Co6LiGe6 (10-11) in P6/mmm, thickness t = 3.7 Å | HSE06 hybrid DFT | near-Fermi-level density of states (DOS, window half-width ≈ 0.2 eV) 0.398 states/eV per atom
Cu3LaO4 in Pm-3n | r2SCAN meta-GGA | a 5.742 angstrom
InYGeS4 in P21, substitutional Cl on the S site (Cl(S)) (site 1 of 4), 1-in-16 replacement | TASK | theoretical max. energy gap near E_F 1.038 eV | theoretical gap between the highest occupied and lowest unoccupied levels 1.038 eV
Ta11Ru in Immm | r2SCAN meta-GGA | a 4.632 angstrom | cell length b 6.585 angstrom | lattice parameter c 13.83 angstrom | volumetric mass density 16.47 g/cm^3 | mean nearest-neighbor separation 2.806 angstrom | separation of the closest pair of atoms 2.780 angstrom
MgCa4 (110) in P-421c, thickness t = 14.9 Å | vdW-DF2 | vacuum work function 3.04 eV
MnSeTe in P3m1 | DFT-LDA | total magnetic moment per atom 0.78 μB per atom
InPtCe (10-10) in P-62m, thickness t = 13.0 Å | DFT (PBEsol) | mean nearest-neighbor separation 2.829 angstrom | distance between the top and bottom atomic planes of the slab 11.46 angstrom | separation of the closest pair of atoms 2.734 angstrom
AlTi3Mg2S8 in R-3m, neutral Mg-on-Ti antisite defect (Mg(Ti)), 28-atom supercell, referenced to the pure elements | DFT (PBEsol) | formation energy E_f 0.34 eV
La2Cu3Ga in Fmmm | r2SCAN meta-GGA | a 7.967 angstrom | cell length b 8.634 angstrom | lattice parameter c 15.09 angstrom
HfCuNS in R-3m | HSE06 hybrid DFT | theoretical max. energy gap near E_F 1.867 eV | theoretical gap between the highest occupied and lowest unoccupied levels 1.867 eV
RhPt2ZnO6 in Cmmm, Cl substituting for O (4-fold site), 1 in 18 | r2SCAN meta-GGA | a 7.264 angstrom | cell length b 10.09 angstrom | lattice parameter c 3.137 angstrom | average of the 4 shortest interatomic distances from the doping site 2.335 angstrom | per-atom volume change ΔV/V_0 3.507 %
Sb6Se2Te7 in Cm, free-standing 2D crystal, number of layers: 1 | HSE06+D3 | theoretical minimum direct band gap 1.216 eV
InRh2Mg in Cmcm | AM05 | mean atomic volume 15.4 A^3/atom
Bi2ZnPd9 in P4/mmm, substitutional Cd on the Pd site (Cd(Pd)) (site 4 of 4), 11.1% Cd-doped | optB88-vdW | near-Fermi-level density of states (DOS, window half-width ≈ 0.4 eV) 0.479 states/eV per atom
Nb2FeO6 (010) in C2/m, thickness t = 3.7 Å | r²SCAN+rVV10 | CBM depth below vacuum 3.83 eV
Ga6Au5Ag3 in Amm2 | MACE-MPA-0 (machine-learned potential) (remark: doubtful: it relaxed to a cell whose proportions differ from the given one's by over 8%) | frequency of the highest optical mode at Γ in the computed cell 148.9 cm-1